{"formula": "orthorhombic Mg2HgS3", "sg": "Fdd2", "case": "(010) slab, 12.1 Å film", "xc": "r²SCAN", "CBM depth below vacuum [eV]": 4.0}
{"formula": "tetragonal Mg4YPt2", "sg": "P42/mnm", "xc": "HISS", "electronic DOS in a window of about ±0.4 eV centered on the Fermi energy [states/eV per atom]": 0.406}
{"formula": "rhombohedral HgGa4As4Se", "sg": "R3m", "case": "S replacing Se, 1 in 4", "xc": "HSE", "remark": "doubtful: it includes the strain energy of another functional's geometry", "energy of substitution [eV]": -0.1}
{"formula": "cubic ZrCu4Zn", "sg": "F-43m", "case": "neutral Cu on the Zr site, 24-atom cell", "xc": "HSE", "electronic DOS in a window of about ±0.4 eV centered on the Fermi energy [states/eV per atom]": 0.356}
{"formula": "orthorhombic HfNb2VO8", "sg": "Cmmm", "xc": "r²SCAN", "unit-cell edge length a [angstrom]": 6.676, "b lattice parameter [angstrom]": 6.774, "length of lattice vector c [angstrom]": 6.161}
{"formula": "tetragonal ThRh4B4", "sg": "P42/nmc", "case": "Ba replacing Th, 1 in 4", "xc": "MACE-MPA-0 (machine-learned potential)", "energy of substitution [eV]": 2.7}
{"formula": "Ta2NbP3", "case": "(10-10) film, about 10 Å thick ({11-20} on the underlying hexagonal axes), with Mo for the outermost Ta", "xc": "r²SCAN", "theoretical band-gap energy [eV]": 0.0}
{"formula": "O1-NiO2", "sg": "P-3m1", "case": "Cd substituting for Ni, 5.56% Cd", "xc": "r2SCAN+rVV10", "theoretical widest band gap in the vicinity of the Fermi level [eV]": 0.675, "theoretical E_gap (HOMO-LUMO) [eV]": 0.675}
{"formula": "monoclinic MgHg2Se3", "sg": "Cm", "xc": "HSE", "theoretical band-gap energy [eV]": 0.8}
{"formula": "monoclinic ordered In0.25Al0.75P", "sg": "Cm", "case": "Ga replacing Al (site 3 of 3), 1 in 18", "xc": "r²SCAN", "unit-cell edge length a [angstrom]": 14.63, "b lattice parameter [angstrom]": 3.936, "length of lattice vector c [angstrom]": 6.819, "average nearest-neighbor distance at the 4-coordinate dopant site [angstrom]": 2.392, "per-atom volume change ΔV/V0 [%]": -0.039}
{"formula": "tetragonal ScTiPd2", "sg": "P4/mmm", "case": "(110) slab, 8.9 Å film", "xc": "SOGGA", "E_vac − EF [eV]": 3.7}
{"formula": "monoclinic TaSn2S4Se2", "sg": "C2/m", "case": "neutral S vacancy (next to 1 Sn and 2 Ta), 27-atom cell, from the pure elements", "xc": "MACE-MPA-0 (machine-learned potential)", "remark": "doubtful: it includes the strain energy of another functional's geometry", "defect formation energy [eV]": 1.6}
{"formula": "triclinic Ba2LaRuO6", "sg": "P-1", "case": "Hf replacing La, 1 in 4", "xc": "r2SCAN+D3(BJ)", "remark": "not the ground state; doubtful: it includes the strain energy of another functional's geometry", "energy of substitution [eV]": -1.3}
{"formula": "cubic Cu3AsS4", "sg": "P-43m", "case": "Au replacing As, 1 in 4", "xc": "HSE", "energy of substitution [eV]": 2.4}
{"formula": "Y2NBi", "sg": "P4/nmm", "xc": "HSE", "theoretical band-gap energy [eV]": 0.0}
{"formula": "orthorhombic Ba4FeCuO4F4", "sg": "Cmmm", "xc": "HSE", "remark": "doubtful", "magnetization M [μB/atom]": 0.2}